First-principles data

With r2SCAN+D3(BJ), we obtain for cinnabar-type HgSe (under biaxial strain of +3% in the (11-20) plane, other dimensions fixed) an average nearest-neighbor distance of 2.507 Å, a shortest Se–X distance (X in the first shell) of 2.506 Å and a d$_{max}$ from Se to its first coordination shell of 2.509 Å.

With r²SCAN, we obtain for CsRbH4N2 (Pm) (+3% biaxial strain in the (001) plane, other dimensions held) an average nearest-neighbor distance of 1.524 Å, a shortest H–X distance (X in the first shell) of 1.025 Å and a d$_{max}$ from H to its first coordination shell of 1.025 Å.

With PBEsol, we obtain for FeAlO$_4$ (P2$_1$/c) (at the lattice parameters of RuAlO$_4$) an average nearest-neighbor distance of 1.864 Å and an average distance from the Fe site to its 6 nearest neighbors of 1.878 Å.

Calculations on Ag$_2$Au$_2$SnPbO$_4$ (C2) (under biaxial strain of +1% in the (001) plane, other dimensions fixed) with r²SCAN yield an average nearest-neighbor distance of 2.102 Å, a shortest O–X distance (X in the first shell) of 2.047 Å and a d$_{max}$ from O to its first coordination shell of 2.340 Å.

Calculations on GaGeTe (C2/m) (uniaxially strained by +2.25% along [100], zero transverse strain) with r2SCAN+rVV10 yield an average nearest-neighbor distance of 2.508 Å, a shortest Ge–X distance (X in the first shell) of 2.429 Å and a d$_{max}$ from Ge to its first coordination shell of 2.503 Å.

Calculations on LiRh$_2$Al (Fm-3m) (at the lattice parameters of MnRh$_2$Al) with r²SCAN yield an average nearest-neighbor distance of 2.602 Å and an average distance from the Li site to its 8 nearest neighbors of 2.602 Å.

With r²SCAN, we obtain for lonsdaleite Si (under biaxial strain of +1.5% in the (0001) plane, other dimensions fixed) an average nearest-neighbor distance of 2.378 Å, a shortest Si–X distance (X in the first shell) of 2.378 Å and a d$_{max}$ from Si to its first coordination shell of 2.381 Å.

Calculations on monoclinic WO3 (P21/c) (at 5 GPa) with r²SCAN (remark: doubtful: two programs disagree under PBEsol) yield an average nearest-neighbor distance of 1.788 Å and a shortest O–X distance (X in the first shell) of 1.766 Å.

Calculations on Ti2MoS5Se (Cm) (on the lattice of W2MoS5Se) with r2SCAN+D3(BJ) yield an average nearest-neighbor distance of 2.399 Å and an average distance from the Ti site to its 6 nearest neighbors of 2.410 Å.

With r²SCAN, we obtain for Rb$_6$Au$_4$BrCl (I4/mmm) (at the lattice parameters of Cs$_6$Au$_4$BrCl) an average nearest-neighbor distance of 3.670 Å and an average distance from the Rb site to its first coordination shell of 3.881 Å.

With r2SCAN+D3(BJ), we obtain for 1T-HfS$_2$ (applied [1-100]–[11-20] shear of +3%) an average nearest-neighbor distance of 2.527 Å, a shortest S–X distance (X in the first shell) of 2.527 Å and a d$_{max}$ from S to its first coordination shell of 2.554 Å.

Calculations on CsAgAsCl$_6$ (C2) (uniaxially strained by +1% along [001], zero transverse strain) with r²SCAN yield an average nearest-neighbor distance of 2.517 Å, a shortest Ag–X distance (X in the first shell) of 2.450 Å and a d$_{max}$ from Ag to its first coordination shell of 2.498 Å.

With r²SCAN, we obtain for WAl (P4/nmm) (at the lattice parameters of WSi) an average nearest-neighbor distance of 2.612 Å and an average distance from the Al site to its 14 nearest neighbors of 2.811 Å.

Calculations on GaPSSe$_3$ (P1) (at the lattice parameters of GaAsSSe$_3$) with PBEsol yield an average nearest-neighbor distance of 2.191 Å and an average distance from the P site to its 4 nearest neighbors of 2.190 Å.

With PBEsol, we obtain for Ga2AlN2P (Imm2) (+2.4% biaxial strain in the (001) plane, other dimensions held) an average nearest-neighbor distance of 2.019 Å, a shortest P–X distance (X in the first shell) of 2.313 Å and a d$_{max}$ from P to its first coordination shell of 2.347 Å.

Calculations on ScPtCd (I4mm) (at the lattice parameters of ScPtAu) with r²SCAN yield an average nearest-neighbor distance of 2.777 Å and an average distance from the Cd site to its 10 nearest neighbors of 2.895 Å.

With r²SCAN, we obtain for Cu2Al3 (P-3m1) (+3.6% shear strain between [11-20] and [0001]) an average nearest-neighbor distance of 2.451 Å, a shortest Cu–X distance (X in the first shell) of 2.446 Å and a d$_{max}$ from Cu to its first coordination shell of 2.909 Å.

With r²SCAN, we obtain for PbSn (R-3m) (uniaxially strained by -3% along [1-100], zero transverse strain) an average nearest-neighbor distance of 2.875 Å, a shortest Sn–X distance (X in the first shell) of 2.825 Å and a d$_{max}$ from Sn to its first coordination shell of 2.906 Å.

Calculations on LaSn2 (Fd-3m) (on the lattice of LaIn2) with r²SCAN yield an average nearest-neighbor distance of 3.247 Å and an average distance from the Sn site to its 6 nearest neighbors of 3.070 Å.

With r²SCAN, we obtain for MgZrCu (P4/nmm) (on the lattice of MgZrAg) an average nearest-neighbor distance of 2.860 Å and an average distance from the Cu site to its 12 nearest neighbors of 3.016 Å.

With r²SCAN, we obtain for TiIrSb (F-43m) (at the lattice parameters of TiIrBi) an average nearest-neighbor distance of 2.716 Å and an average distance from the Sb site to its 4 nearest neighbors of 2.716 Å.

Calculations on In$_3$AlNP$_3$ (Cm) (applied [001]–[010] shear of +5.4%) with r²SCAN yield an average nearest-neighbor distance of 2.282 Å, a shortest Al–X distance (X in the first shell) of 2.028 Å and a d$_{max}$ from Al to its first coordination shell of 2.461 Å.

With r²SCAN, we obtain for SrMo$_2$Si$_2$C (P4/mmm) (applied [100]–[001] shear of +3.6%) an average nearest-neighbor distance of 2.360 Å, a shortest Si–X distance (X in the first shell) of 2.523 Å and a d$_{max}$ from Si to its first coordination shell of 2.637 Å.

Calculations on TiNi5 (Cmmm) (-3% uniaxial strain along [001], other dimensions held) with r²SCAN yield an average nearest-neighbor distance of 2.447 Å, a shortest Ni–X distance (X in the first shell) of 2.436 Å and a d$_{max}$ from Ni to its first coordination shell of 2.520 Å.